Simulation summary

Y₃FeAlS₇ (P6₃, #173) by r²SCAN => cell volume per atom 20.5 Å³ per atom
CsCaScF₆ (Imma, #74) by r²SCAN => cell volume per atom 19.1 Å³ per atom
KAgZrSe3 (Cmcm) by r2SCAN+rVV10 => cell volume per atom 25.0 Å³ per atom
YPt₂In₂ (P4/nmm, #129) by r²SCAN => cell volume per atom 21.4 Å³ per atom